Crystal, Space group, System, Method, Result
Y6LuScO2, Fm-3m, -, r2SCAN, density of states within about 0.4 eV of the Fermi level 1.135 states/eV per atom; highest zone-centre vibration of the computed cell 291.2 cm⁻¹; energy of mixing from Y3ScO and Y3LuO in the Pm-3m structure 1.254 meV/atom
TiTa3N4, P-6m2, on the lattice of TiMo3N4, PBEsol, mean distance to the nearest neighbour 2.136 Å; mean distance from the Ta site to its 6 nearest neighbours 2.169 Å
Ni-Al-In compound NiAlIn, "F-43m, No. 216", -, MS1, volume 17 Å³ per atom
V-Mo-Re compound V2MoRe, "F-43m, No. 216", -, PBEsol, volume 14 Å³ per atom